Simulation summary

HSE06 hybrid DFT gives the (101) face of Se4Ti5 (space group No. 87) (12.9 Å thick film) (remark: doubtful: it includes the strain energy of another functional's geometry) a surface energy γ of 1.40 J m⁻².
DFT (PBEsol) predicts that the (110) face of Br6Li2U (space group No. 12) (11.4 Å thick film) has a surface energy γ of 0.03 J m⁻².
PET-OMat-S (machine-learned potential) predicts that the (010) face of Ga2Pd6Sc (space group No. 12) (4.5 Å thick film) has a surface energy γ of 1.02 J m⁻².
SCAN+rVV10 predicts that the (001) face of CaNi4Si2 (space group No. 136) (3.6 Å thick film) (remark: doubtful: it includes the strain energy of another functional's geometry) has a surface energy γ of 2.02 J m⁻².
BLYP gives the (110) face of ordered Ga0.5Al0.5Sb (space group No. 122) (17.4 Å thick film) (remark: doubtful: it includes the strain energy of another functional's geometry) a surface energy γ of 0.37 J m⁻².
PET-OMat-S (machine-learned potential) gives the (001) surface of TaAs2 (space group I4/mmm) (8.5 Å film) a surface energy γ of 0.32 J m⁻².
DFT (PBEsol) gives the (10-11) face of MgNi4P2 (space group No. 166) (9.7 Å thick film) a surface energy γ of 1.67 J m⁻².
SevenNet-l3i5 (machine-learned potential) gives the (11-20) face of CaO4Pu (space group No. 166) (3.8 Å thick film) a surface energy γ of 0.53 J m⁻².
DFT (PBEsol) gives the (10-10) face of GaNiRh2Sc4 (space group No. 166) (3.9 Å thick film) a surface energy γ of 1.63 J m⁻².
DFT (PBEsol) gives the (110) face of AgMgP (space group No. 216) (8.6 Å thick film) a surface energy γ of 0.78 J m⁻².
HISS gives the (001) face of BaMgS2 (space group No. 62) (20.7 Å thick film) (remark: doubtful: it includes the strain energy of another functional's geometry) a surface energy γ of 0.61 J m⁻².
r2SCAN meta-GGA gives the (0001) face of AgAl4Cu2 (space group No. 166) (15.3 Å thick film) a surface energy γ of 0.81 J m⁻².
r2SCAN meta-GGA gives the (100) face of Au4Cu (space group No. 87) (6.4 Å thick film) (remark: doubtful: it includes the strain energy of another functional's geometry) a surface energy γ of 1.23 J m⁻². Experiment gives Cu0.2Au0.8 (alloy) a mean surface energy of 1.14 J/m² (1123 K).
r2SCAN meta-GGA gives the (010) face of Cr2MnO8Te (space group No. 65) (9.6 Å thick film) (remark: not the ground state) a surface energy γ of 0.89 J m⁻².
r2SCAN meta-GGA gives the (100) surface of TiRh5 (space group Cmmm) (3.8 Å film) a surface energy γ of 2.65 J m⁻².
r2SCAN meta-GGA gives the (11-20) face of Ca2N2Sr (space group No. 164) (9.8 Å thick film) a surface energy γ of 1.13 J m⁻².
HSE06 hybrid DFT predicts that the (010) face of CaMg3Zn (space group No. 11) (6.4 Å thick film) (remark: doubtful: it includes the strain energy of another functional's geometry) has a surface energy γ of 0.72 J m⁻².
HSE06 hybrid DFT predicts that the (110) face of ordered In0.5Ga0.5As (space group No. 122) (8.3 Å thick film) has a surface energy γ of 0.58 J m⁻².
DFT-LDA predicts that the (100) face of AgAlMg6 (space group No. 139) (11.2 Å thick film) (remark: doubtful: it includes the strain energy of another functional's geometry) has a surface energy γ of 0.84 J m⁻².
AM05 predicts that the (100) face of BrCs2I3Sn (space group No. 71) (5.8 Å thick film) (remark: doubtful: it includes the strain energy of another functional's geometry) has a surface energy γ of 0.07 J m⁻².
r2SCAN meta-GGA predicts that the (10-10) face of AlGa2Rh4Y (space group No. 166) (6.2 Å thick film) has a surface energy γ of 1.80 J m⁻².
N12 predicts that the (11-20) face of CaMg2S3 (space group No. 164) (9.4 Å thick film) has a surface energy γ of 0.89 J m⁻².
HSE12s gives the (100) surface of TaW5 (space group C2/m) (14.3 Å film) (remark: doubtful: it includes the strain energy of another functional's geometry) a surface energy γ of 4.60 J m⁻².
DFT (PBEsol) gives the (100) face of Si2V2W (space group No. 127) (16.1 Å thick film) a surface energy γ of 2.62 J m⁻².
DFT-LDA predicts that the (010) face of ordered Rb0.5K0.5C (space group No. 62) (11.4 Å thick film) (remark: doubtful: it includes the strain energy of another functional's geometry) has a surface energy γ of 0.31 J m⁻².
SevenNet-0 (machine-learned potential) predicts that the (100) surface of ZrTaW2C4 (space group P21/m) (11.9 Å film) has a surface energy γ of 2.83 J m⁻².
PET-MAD-S 1.6 (machine-learned potential) gives the (001) surface of Y2InN (space group Cmcm) (12.0 Å film) a surface energy γ of 0.98 J m⁻².
AM05 predicts that the (001) face of Au5Cu6Zn (space group No. 71) (5.9 Å thick film) (remark: doubtful: it includes the strain energy of another functional's geometry) has a surface energy γ of 1.64 J m⁻².
HISS gives the (11-20) surface of CdZn3S4 (space group R3m) (5.8 Å film) (remark: doubtful: it includes the strain energy of another functional's geometry) a surface energy γ of 0.48 J m⁻².
DFT-LDA gives the (110) surface of CoNiCu3Al5 (space group P4mm) (4.1 Å film) (remark: doubtful: it includes the strain energy of another functional's geometry) a surface energy γ of 1.69 J m⁻².
DFT-LDA predicts that the (101) surface of Pt2Ni5 (space group I4/mmm) (7.9 Å film) (remark: doubtful: it includes the strain energy of another functional's geometry) has a surface energy γ of 2.91 J m⁻².
BEEF-vdW gives the (100) surface of Ba8Mg (space group I4/mmm) (14.2 Å film) (remark: doubtful: it includes the strain energy of another functional's geometry) a surface energy γ of 0.33 J m⁻².